Computed values

With r2SCAN+rVV10 with HSE06 band edges, we obtain for tetragonal AlInAs2(100) [zincblende (110)]/monoclinic TiS3(001) a valence band discontinuity ΔE_v (positive if higher in AlInAs2) of -0.54 eV and a conduction band discontinuity ΔE_c (positive if higher in AlInAs2) of -0.23 eV.